Computed values

| crystal | symmetry | system | theory | BSE depth of the lowest-energy P K-edge XAS peak below the CBM [eV] | P K-edge linear dichroism [Mb] |
|---|---|---|---|---|---|
| ZnGe(PO4)2 | P3221 | element: P | BSE on r2SCAN | -0.7 | 0.18 |
| CsP3O8 | P-1 | element: P, site: P3 | BSE on r2SCAN | 2.2 | 1.64 |